DFT results

CoPd2Ni2(110) slab (I4mm, #107), 7.4 Å film / DFT-PBEsol / magnetization M 0.82 μ_B/atom